r²SCAN gives Bi₂ZnB₂O₇ (Pba2, orthorhombic) an energy spacing of the two uppermost valence bands of 0.00 eV.